{"compound": "BaSr₄Zn intermetallic", "space_group": "P4/mmm, No. 123", "method": "PET-OMAD-S (machine-learned potential)", "Voigt–Reuss–Hill shear modulus [GPa]": 9.41, "Hill Young's modulus EH [GPa]": 22.79, "c11 [GPa]": 32.78, "c12 [GPa]": 0.68, "c13 [GPa]": 7.62, "c33 [GPa]": 21.31}
{"compound": "RuCoCuAl", "space_group": "F-43m", "method": "MACE-MPA-0 (machine-learned potential)", "Voigt–Reuss–Hill shear modulus [GPa]": 68.69, "Hill Young's modulus EH [GPa]": 182.6, "c11 [GPa]": 222.0, "c12 [GPa]": 156.5, "c44 [GPa]": 112.2, "Poisson's ratio νH in the Hill approximation": 0.329}
{"compound": "Sc2Co3In", "space_group": "P63/mmc", "method": "r2SCAN", "remark": "doubtful", "Voigt–Reuss–Hill shear modulus [GPa]": 32.48, "Hill Young's modulus EH [GPa]": 88.88, "c11 [GPa]": 206.3, "c12 [GPa]": 71.81, "c13 [GPa]": 77.64, "c33 [GPa]": 153.6}
{"compound": "chalcopyrite AgAlS2", "space_group": "I-42d", "method": "HSE06", "Voigt–Reuss–Hill shear modulus [GPa]": 22.64, "Hill Young's modulus EH [GPa]": 61.07, "c11 [GPa]": 89.65, "c12 [GPa]": 56.48, "c13 [GPa]": 57.76, "c33 [GPa]": 81.33}